First-principles data

r2SCAN+rVV10 gives Rb2NaGdCl6 (space group P4/mnc, tetragonal) (remark: the crystal is unstable) an energy of hydrolysis to HCl of 0.18 eV per H₂O.
DFT-HSE06 predicts that RbKO (space group P4/nmm, tetragonal) has a theoretical band gap of 3.2 eV.